First-principles data

r²SCAN predicts that interstitial N in diamond cubic Si (Fd-3m) (charge +1) (remark: rough, as an atom is too loosely held to be harmonic) has a bond-stretching force constant k between N and its nearest Si neighbor of 23.0 eV/Å² and a k_stretch(N–Si) for the 2nd–3rd closest Si atoms to N of 12.3 eV/Å².